## wurtzite AlN (No. 186), Ta incorporated on the Al sublattice (Ta(Al)), charge +1, spin 1/2, about Cs symmetry, nucleus: Al with 4 N at 1.87 to 1.91 Å, 3.03 Å from the atom with the most spin
DD-PBE0 on HSE06 geometries results
net spin on the atom (in its Voronoi cell): 0.011 electrons

## 4H-SiC (No. 186), Mg–C defect pair (Mg(Si)–C(Si)), 4H polytype, charge -1, spin 1/2, on the quasi-cubic site of Si and the quasi-cubic site of Si, about C1 symmetry, nucleus: C with 3 Si at 1.82 to 1.83 Å and 1 Mg at 2.08 Å, 3.42 Å from the atom with the most spin
r2SCAN on HSE06 geometries results
net spin on the atom (in its Voronoi cell): 0.026 electrons